Computed values

HfZrS2Se2 (P3m1), 1 + 1 superlattice
functional: GW (G0W0 from PBE)
theoretical VBM–CBM gap: 1.09 eV

indium monosulfide, 2D sheet, 2L, θ = 180°, S-over-hollow registry
functional: r2SCAN+D3(BJ)
theoretical minimum direct energy gap: 1.756 eV